{"formula": "TaRu5Si4(110) surface", "sg": "P4/mmm, no. 123", "case": "6.2 Å thin film", "xc": "HSE06", "theoretical band gap E_g [eV]": 0.00}
{"formula": "4Hb-TaSe2", "case": "point defect Ge_Se (site 1 of 2), sublattice concentration 1/24", "xc": "SCAN+rVV10", "electronic density of states near the Fermi level (within about 0.4 eV) [states/eV per atom]": 0.521}
{"formula": "Ca2La2AlGaS8", "sg": "Pm, no. 6", "xc": "PBEsol", "formation energy per atom [eV/atom]": -1.70}
{"formula": "ordered PdGe0.5Si0.5(100) surface", "sg": "P21, no. 4", "case": "4.9 Å thin film", "xc": "LDA", "electronic density of states near the Fermi level (within about 0.2 eV) [states/eV per atom]": 0.322}